DFT (PBEsol) gives interstitial O in a stack of amorphous Al2O3 between Mo(110) electrodes with 6.2 more O per nm² (interface 2, 1.1 Å from the electrode's surface plane, 8.9×10¹³ /cm²) (remark: one site in one model; only its sign was checked against measurements) a ΔΦ_e, positive for increasing effective work function of 0.38 eV.
LAK gives C on O's site in a stack of monoclinic ZrO2(010) between TiN(001) electrodes (3.1 Å from the electrode's outer plane at interface 1, in the monoclinic ZrO2, at a site bonded to 1 Ti + 2 Zr, 9.2×10¹³ per cm²) (remark: one site in one model; the defect moves or rebonds away from this site; includes a wider rearrangement of the stack; another form of the defect shifts it differently; only its sign was checked against measurements) a ΔΦ_e, positive for increasing effective work function of 0.37 eV.
r2SCAN meta-GGA gives N interstitial in a TaN(001)/amorphous HfO2/TaN(001) stack containing 4.8 additional O per nm² (interface 1, 1.6 Å from the electrode's surface plane, 8.0×10¹³ /cm²) (remark: one site in one model; another form of the defect shifts it differently; only its sign was checked against measurements) a ΔΦ_e, positive for increasing effective work function of 0.07 eV.
HSE06 hybrid DFT gives F-for-O substitution in the TiN(001)/a-HfO2/TiN(001) stack (interface #1, 4.5 Å from the electrode's outermost atomic layer, in amorphous HfO2, CN = 3 (Hf), 8.6×10¹³/cm²) (remark: one site in one model; includes a wider rearrangement of the stack; only its sign was checked against measurements) a ΔΦ_e, positive for increasing effective work function of -0.09 eV.
DFT (PBEsol) gives interstitial C in a stack of monoclinic HfO2(001) between Ti3AlC(001) electrodes (in the electrode's outer plane at interface 1, 7.5×10¹³ per cm²) (remark: one site in one model; the oxide holds a little charge at the Fermi level; only its sign was checked against measurements) a ΔΦ_e, positive for increasing effective work function of 0.02 eV.
LAK gives an N vacancy in a stack of amorphous Al2O3 between TiN(001) electrodes (in the electrode's outer plane at interface 1, at a site bonded to 1 Al + 5 Ti, 8.6×10¹³ per cm²) (remark: one site in one model; only its sign was checked against measurements) a ΔΦ_e, positive for increasing effective work function of -0.03 eV.
DFT (PBEsol) predicts that an N vacancy in a stack of amorphous Ta2O5 between TiN(001) electrodes (in the electrode's outer plane at interface 1, at a site bonded to 1 Ta + 5 Ti, 8.6×10¹³ per cm²) (remark: one site in one model; the oxide holds a little charge at the Fermi level; only its sign was checked against measurements) has a ΔΦ_e, positive for increasing effective work function of -0.01 eV.
r2SCAN meta-GGA gives H_O in W(110)/m-HfO2(010)/W(110) (O excess of 5.6 nm⁻²) (1.8 Å from the outermost electrode layer at interface 1, site with 2 Hf + 2 W nearest neighbours, areal density 9.4×10¹³ cm⁻²) (remark: one site in one model; includes a wider rearrangement of the stack; another form of the defect shifts it differently; only its sign was checked against measurements) a ΔΦ_e, positive for increasing effective work function of 0.28 eV.